crystal & space group & theory & result \\
\hline
Zr3CoNiIrAl3 & P-6 & r²SCAN & formation energy -0.74 eV/atom \\
Ba$_{3}$Pd$_{3}$Ge & Cmcm & r²SCAN & electrons per atom (filled shells, Ge 4p) 3.4; band centre from the Fermi level (filled shells, Ge 4p) -2.28 eV \\
MnPt$_{2}$Al$_{4}$ & R-3m & r²SCAN & sizes of spin moments (with spin-orbit coupling, Mn) 3.66 μB \\
CaLaFe$_{2}$O$_{6}$ & P2$_{1}$/m & r2SCAN+U & plasma frequency 0.85 eV; rms Fermi velocity 2.54 ×10⁵ m/s; resistivity times mean free path 184 ×10⁻¹⁶ Ω m²; lowest plasma frequency 0.29 eV; highest plasma frequency 1.19 eV; resistivity times mean free path along best axis 102 ×10⁻¹⁶ Ω m² \\